Crystal, Symmetry, System, Theory, Remark, Result
FeH8Mg2Na2(100) surface, Pbam, "terminated by 2 H, with H beneath, from the bulk band edges", DFT-HSE06, -, conduction band minimum below the vacuum level 1.4 eV
low quartz (O2Si), -, pair made of oxygen-site nitrogen and oxygen-site nitrogen (N_O–N_O), PBE0, the host may rearrange around N_O–N_O(0); N_O–N_O(0) may not be converged, "pairing energy ((N_O-N_O)[0] formed from N_O[0] + N_O[0], > 0 is attractive) 1.14 eV"
M-YTaO4, C2/c, "Y vacancy, in the growth that favours it most", r²SCAN with HSE06 band edges, -, ΔHf (EF = E_VBM + Eg/2) 2.00 eV
Ca3N3V(110) surface, Cmcm, "Ca-terminated, with N and Ca beneath, from the bulk band edges", DFT-r2SCAN, -, conduction band minimum below the vacuum level 1.2 eV